DFT results

Calculations on K5AsS4F2 [Amm2] with r2SCAN+rVV10 yield a hole effective mass along the b axis of 1.8 m₀ and a m*h,∥c of 5.7 m₀.
Calculations on Sr3Na3Sb2P [P-62m] with r2SCAN+rVV10 yield an effective hole mass parallel to the ab plane of 1.8 m₀ and a m*h,∥c of 0.15 m₀.
With r2SCAN+U+rVV10, we obtain for AuMnCl4 [C2/c] a hole effective mass at 17° from the a axis of 2.4 m₀ and a m* of holes at 17° from the normal to (001) of 8.9 m₀.
With r2SCAN+rVV10, we obtain for C5H6N2OS [P21/c] an effective mass of holes at 3° to the c-axis of 2.0 m₀, a hole effective mass along the b axis of 2.4 m₀ and a valence-band hole effective mass at an angle of 3° to the reciprocal axis a* of 10 m₀.
Calculations on RhZnSr2O5 [Cmc21] with DFT-r2SCAN yield a hole effective mass along the a axis of 1.8 m₀, a hole effective mass along the b axis of 3.9 m₀ and a m*h,∥c of 7.2 m₀.
Calculations on AgBIF4 [C2/m] with r2SCAN+rVV10 yield a m*h,∥c of 0.38 m₀, a hole effective mass perpendicular to the bc plane of 9.3 m₀ and a hole effective mass along the b axis of 19 m₀.
With DFT-r2SCAN, we obtain for PdAsO4 [C2/c] a hole eff. mass (6° from [10−1]) of 2.1 m₀, a hole eff. mass (7° from [101]) of 7.3 m₀ and a hole effective mass along the b axis of 10 m₀.
With DFT-r2SCAN, we obtain for K2SbF5 [P21/c] a hole effective mass along the b axis of 4.3 m₀, a valence-band hole effective mass at an angle of 9° to the reciprocal axis a* of 12 m₀ and an effective mass of holes at 9° to the c-axis of 31 m₀.
Calculations on Al3CuP2Se2 [P-4m2] with DFT-r2SCAN yield an effective hole mass parallel to the ab plane of 0.98 m₀ and a m*h,∥c of 4.2 m₀.
Calculations on AuTeO4 [C2/m] with DFT-r2SCAN yield a hole effective mass along the b axis of 1.3 m₀, a hole effective mass perpendicular to the ab plane of 2.0 m₀ and a hole effective mass along the a axis of 5.5 m₀.
Calculations on ZnNa2O2 [P21/c] with DFT-r2SCAN yield a m* of holes at 23° from the normal to (001) of 1.9 m₀, a hole effective mass along the b axis of 3.2 m₀ and a hole eff. mass (11° from [10−1]) of 5.0 m₀.
Calculations on Ag2Ba3Te4 [C2/m] with r2SCAN+rVV10 yield a hole eff. mass (11° from [10−1]) of 0.54 m₀, a hole effective mass along the b axis of 0.76 m₀ and a hole eff. mass (18° from [101]) of 1.1 m₀.
With DFT-r2SCAN, we obtain for Ba6Bi2Te3O18 [Immm] a hole effective mass along the a axis of 0.70 m₀, a hole effective mass along the b axis of 0.81 m₀ and a m*h,∥c of 0.92 m₀.
Calculations on CrSrF5 [C2/c] with r2SCAN+U yield a hole effective mass along the a axis of 16 m₀ and a hole effective mass along the b axis of 26 m₀.
Calculations on CuAm2S2O14Te2 [P-1] with DFT-r2SCAN yield a hole effective mass at 5° from the a axis of 18 m₀.
With r2SCAN+rVV10, we obtain for C9H10NO9Tb [P-1] an effective hole mass along a direction 10 degrees from the crystallographic b axis of 44 m₀.
Calculations on CdTl2Br2Cl2 [Ama2] with r2SCAN+rVV10 yield a m*h,∥c of 0.80 m₀, a hole effective mass along the b axis of 0.88 m₀ and a hole effective mass along the a axis of 1.3 m₀.
With r2SCAN+U, we obtain for Magnéli phase V4O7 a hole effective mass at 46° from the a axis of 2.7 m₀, an effective mass of holes at 17° to the c-axis of 3.3 m₀ and a valence-band hole effective mass at an angle of 43° to the reciprocal axis a* of 5.5 m₀.
With DFT-r2SCAN, we obtain for YSc2N3 [Immm] a hole effective mass along the b axis of 0.32 m₀, a hole effective mass along the a axis of 0.59 m₀ and a m*h,∥c of 0.62 m₀.
Calculations on MoNp2Na3N6 [C2/m] with DFT-r2SCAN yield a hole effective mass along the b axis of 0.27 m₀ and a hole effective mass along the a axis of 0.31 m₀.
With DFT-r2SCAN, we obtain for K3Al4P2O8F9 [P21/m] a hole effective mass along the b axis of 12 m₀.
With DFT-r2SCAN, we obtain for K2N2O5 [P1] a hole eff. mass (8° from [110]) of 3.7 m₀ and a hole eff. mass (16° from [1−10]) of 42 m₀.
With DFT-r2SCAN, we obtain for KPuAs2O8 [C2/m] a hole effective mass along the b axis of 1.8 m₀ and a hole effective mass perpendicular to the bc plane of 3.1 m₀.
With r2SCAN+rVV10, we obtain for BiBaK2H [P4/mmm] an effective hole mass parallel to the ab plane of 0.22 m₀ and a m*h,∥c of 3.9 m₀.